Computed values

- LaPdSi [P-6m2], -2.4% uniaxial strain along [1-100]: HSE D(E) averaged from about 0.2 eV below to about 0.2 eV above E_F 0.504 states/eV per atom, average band velocity magnitude at E_F 5.560 10⁵ m/s, ΔE vs. the undeformed cell 3.447 meV/atom, σ (uniaxial, tension positive) -1.804 GPa